{"formula": "tetragonal Cs2Na2Mg4SbAs3", "sg": "I4mm", "case": "-3.6% biaxial strain in the (001) plane", "xc": "DFT-r2SCAN", "a-axis length [Å]": 6.189, "lattice constant c [Å]": 18.38, "mass per unit volume [g/cc]": 3.564, "average nearest-neighbour interatomic distance [Å]": 2.922, "shortest Mg nearest-neighbour distance [Å]": 2.638, "longest Mg–X distance (X = first-shell neighbor) [Å]": 3.299}
{"formula": "BaTiMnP2O", "sg": "Pmmm", "case": "on the lattice of BaTiMnAs2O", "xc": "DFT-r2SCAN", "softest optical mode frequency at q = 0 (negative if unstable) [cm⁻¹]": 57.78}
{"formula": "monoclinic cesium silver oxide (CsAgO2)", "sg": "C2/c", "xc": "DFT-r2SCAN", "softest optical mode frequency at q = 0 (negative if unstable) [cm⁻¹]": 47.81}
{"formula": "RbKAuP", "sg": "P21/m", "xc": "MS2", "atomic volume [Å³/atom]": 29.3}
{"formula": "CsAuMnTe2", "sg": "Cmme", "xc": "DFT (LDA)", "remark": "not the ground state", "maximum spin magnetic moment on a single atom [Bohr magnetons]": 4.197}
{"formula": "InSnF5", "sg": "Immm", "xc": "vdW-DF", "atomic volume [Å³/atom]": 22.3}
{"formula": "trigonal intermetallic Nb3Co2Cu", "sg": "P-3m1", "case": "+2% uniaxial strain along [11-20]", "xc": "DFT-r2SCAN", "DOS within ~0.2 eV of EF [states/eV per atom]": 0.831, "strain-induced change in total energy [meV atom⁻¹]": 3.517, "axial stress under uniaxial loading (tensile positive) [GPa]": 3.888}
{"formula": "NaCl-type GaSb", "xc": "mTASK", "DOS within ~0.2 eV of EF [states/eV per atom]": 0.499, "average band velocity magnitude at EF [10⁵ m/s]": 12.59}
{"formula": "Hf2SnAs3", "sg": "P-4m2", "xc": "DFT-HSE06", "remark": "doubtful: it includes the strain energy of another functional's geometry", "E_f [eV per atom]": -0.69}
{"formula": "orthorhombic Ca2PdPtGa4Sn2", "sg": "Amm2", "xc": "MS2", "remark": "doubtful: it includes the strain energy of another functional's geometry", "E_mix (ref. CaPdGa2Sn and CaPtGa2Sn, both I4mm) [meV atom⁻¹]": 0.627}
{"formula": "ZrSe5", "sg": "Cmcm", "xc": "r²SCAN+D3(BJ)-ATM", "E_f [eV per atom]": -0.80}
{"formula": "rhombohedral sodium barium phosphide (Na4BaP2)", "sg": "R-3m", "xc": "WC", "compression modulus [GPa]": 31}
{"formula": "rhombohedral Ga2AlBN4", "sg": "R3m", "xc": "PET-OMAD-S (machine-learned potential)", "softest optical mode frequency at q = 0 (negative if unstable) [cm⁻¹]": 103.2}
{"formula": "trigonal Ga4Te3Se", "sg": "P3m1", "case": "at 4.5 GPa", "xc": "M08-HX", "calculated smallest direct gap [eV]": 3.566}
{"formula": "orthorhombic CdZn3SeTe3", "sg": "Amm2", "case": "+0.5% biaxial strain in the (010) plane", "xc": "DFT-r2SCAN", "a-axis length [Å]": 4.353, "unit-cell parameter b [Å]": 8.598, "lattice constant c [Å]": 12.31, "mass per unit volume [g/cc]": 5.553, "average nearest-neighbour interatomic distance [Å]": 2.583, "shortest Cd nearest-neighbour distance [Å]": 2.670}
{"formula": "monoclinic palladium platinum germanide (PdPt7Ge2)", "sg": "Cm", "xc": "DFT-r2SCAN", "DOS within ~0.4 eV of EF [states/eV per atom]": 0.520, "ω_max(Γ) of the simulation cell [cm⁻¹]": 257.8, "E_mix (ref. Pd4Ge and Pt4Ge, both Cmmm) [meV atom⁻¹]": -6.466}